## Ce2N6NbRe in P21/c
r2SCAN meta-GGA results
absorptive part ε2 of the interband dielectric function averaged from 800 to 2500 nm: 18

## N5Zr4 in C2/m
r2SCAN meta-GGA results
absorptive part ε2 of the interband dielectric function averaged from 800 to 2500 nm: 11